Computed values

crystal & case & theory & remark & result \\
\hline
bare (111)-oriented iridium surface & surface Ir atom (bonded to 9 Ir, and to O of the adsorbate; 0.1 Å above the adsorbate-free surface's top heavy atom; one of 3 alike) beside reacted N2O (split into N2 (on Ir) and O (on Ir)), surface concentration Γ = 0.98 nm⁻² & r2SCAN on r2SCAN+rVV10 geometries & other products may be lower & Bader charge of Ir (ground state) 0.18 e; Bader charge of Ir (with the core hole, counting its charge) 0.02 e; range of the initial-state Ir 4f7/2 shifts over the like atoms (highest less lowest) 0.06 eV \\
Ir-for-Ta substitution in amorphous Ta₄N & mean value over the sites sampled & r2SCAN & a learned potential made the glass & Bader charge of Ir -1.45 e; Bader volume of Ir 21.6 Å³; magnetic moment of Ir 0.0 μB; distance from Ir to its nearest atom 2.31 Å \\
Ir_i in a-SiCN:H ([H] = 39 at.%) & q = 0, average of the lowest-energy sites of the cells & r2SCAN & the glass is a bond-switching model & Bader charge of Ir -0.71 e; net spin moment 1 μB \\
Ir adatom on freestanding h-BN monolayer with a B vacancy, biaxially stretched by 6% & where the atom settles on the sheet & r2SCAN+rVV10 & - & Bader charge of Ir 0.92 e; Hirshfeld moment of Ir 0.00 μB; net spin moment 0 μB; shortest Ir-N distance 1.92 Å \\
one Ir atom on free-standing monolayer 1H-WS2 with a vacancy of one W and three of its S neighbours (cut from the upper face) & where it lands from above & r2SCAN+rVV10 & - & Bader charge of Ir -0.18 e; Hirshfeld moment of Ir 0.07 μB; net spin moment 1 μB; shortest Ir-S distance 2.30 Å; shortest Ir-W distance 2.85 Å \\
lone Ir adatom on a suspended 1H-MoS₂ sheet, one layer thick, strained 6% in biaxial tension, with two nearest S vacancies on opposite surfaces & where the atom settles on the sheet & r2SCAN+rVV10 & - & Bader charge of Ir -0.72 e; Hirshfeld moment of Ir 0.06 μB; net spin moment 1 μB; shortest Ir-Mo distance 2.38 Å \\
an extra Ir atom in amorphous ZrB2 & relaxed from the largest voids, mean over sites & r2SCAN & a learned potential made the glass & Bader charge of Ir (at rest) -1.21 e; Bader volume of Ir (at rest) 19.8 Å³; magnetic moment of Ir (at rest) 0.0 μB; distance from Ir to its nearest atom (at rest) 2.08 Å \\
individual Ir atom on a free-standing 1H-WSe₂ membrane with a single-atom W vacancy & at the site where it settles coming from above & r2SCAN+rVV10 & - & Bader charge of Ir 0.07 e; Hirshfeld moment of Ir 0.12 μB; net spin moment 3 μB; shortest Ir-Se distance 2.29 Å \\
iridium interstitial in amorphous Ir₄₅Ta₅₅ & relaxed from the largest voids, site-averaged & r2SCAN & a learned potential made the glass & Bader charge of Ir (at rest) -1.28 e; Bader volume of Ir (at rest) 19.0 Å³; magnetic moment of Ir (at rest) 0.0 μB; distance from Ir to its nearest atom (at rest) 2.53 Å \\
interstitial metal atom, Ir, in a-SiN:H with hydrogen concentration of 20 at.% & q = 0, cell-to-cell mean & r2SCAN & the glass is a bond-switching model & Bader charge of Ir (at the start of migration) -0.74 e; net spin moment (at the start of migration) 1 μB; distance from Ir to its nearest atom (at the start of migration) 1.59 Å; strain energy of the glass (at the start of migration) 5.64 eV \\
iridium interstitial in amorphous Al₂O₃ & q = +1, cell-to-cell mean & r2SCAN & a learned potential made the glass; a saddle is unconfirmed & Bader charge of Ir (at the transition state of migration) 0.16 e; net spin moment (at the transition state of migration) 0 μB; distance from Ir to its nearest atom (at the transition state of migration) 1.99 Å; strain energy of the glass (at the transition state of migration) 4.17 eV \\
Ir on Ta's site in amorphous Cu50Ta50 & mean over sites & r2SCAN & a learned potential made the glass & Bader charge of Ir -1.50 e; Bader volume of Ir 20.9 Å³; magnetic moment of Ir 0.0 μB; distance from Ir to its nearest atom 2.53 Å \\
Ir-for-W substitution in amorphous W₃₉Si₂₃N₃₈ & mean value over the sites sampled & r2SCAN & a learned potential made the glass & Bader charge of Ir -0.68 e; Bader volume of Ir 19.4 Å³; magnetic moment of Ir 0.0 μB; distance from Ir to its nearest atom 2.08 Å \\